First-principles data

compound; symmetry; method; remark; energy of mixing ΔE_mix (reference states: Ba2TiRuO6 and Ca2TiRuO6, both in space group P4/mmm) [meV/atom]
orthorhombic BaCaTiRuO6; Pmmm; RPBE+U; doubtful: it includes the strain energy of another functional's geometry; 5.697